DFT results

monoclinic AlGaS3 in Cc, #9, +0.75% biaxial strain in the (001) plane by PBE0@PBE → computed E_g 4.07 eV